GGA-PBEsol predicts that Nb2AsP in No. 44 has a bulk modulus K of 189 GPa.

GGA-PBEsol gives MgCd3S4 in No. 215 a bulk modulus K of 60 GPa.

PET-OMat-S (machine-learned potential) gives Be2Si2AsP3 in C2 a bulk modulus K of 88 GPa.

GGA-PBEsol predicts that CsAcO2 in No. 194 has a bulk modulus K of 64 GPa.

PBEsol0 predicts that BaSr4N2Te2 in No. 12 has a bulk modulus K of 33 GPa.

HSE06 gives Cu2GeSTe2 in No. 44 a bulk modulus K of 59 GPa.

r²SCAN gives Rb2AgIrCl6 in I4/m a bulk modulus K of 35 GPa.

GGA-PBEsol gives Pd4Mg3In5 in No. 215 a bulk modulus K of 82 GPa.

GGA-PBEsol predicts that YScCu2O2Te2 in No. 99 has a bulk modulus K of 87 GPa.

PET-OMat-S (machine-learned potential) predicts that Au2ZnGeTe4 in I-4 has a bulk modulus K of 44 GPa.

PET-MAD-S 1.6 (machine-learned potential) gives V2PdAuS4 in No. 164 a bulk modulus K of 115 GPa.

LDA predicts that Bi3O4Br in No. 123 has a bulk modulus K of 76 GPa.